First-principles data

Crystal  Symmetry  System  Functional  Remark  Result
antiperovskite lithium oxybromide  Pm-3m, No. 221  -  GW (G₀W₀@PBE)  -  theoretical band gap 6.3 eV
boron phosphide  -  freestanding sheet, bilayer, 180° twist, B above a hollow site  HSE06 hybrid DFT  -  electron affinity χ 4.1 eV
ordered InSe₀.₅S₀.₅  -  freestanding sheet, bilayer, 0° twist, S at the hollow site  r²SCAN+D3(BJ)  doubtful  IP 6.0 eV
orthorhombic ordered TiTa₀.₅Nb₀.₅SiGe  Pmm2, No. 25  superlattice, 1/1 stacking  RPBE  doubtful: it includes the strain energy of another functional's geometry  enthalpy of formation -0.3 eV atom⁻¹